BEEF-vdW gives Y2PtAl in Amm2 a ΔH_f of -0.82 eV per atom.